[derived from HSE06 and from r2SCAN's bands fitted to HSE06's (with spin-orbit coupling)] Cu₂MgS₄Sn (#121): bandgap calculated with spin–orbit coupling (SOC) = 1.47 eV [expt.: band gap 1.6 eV]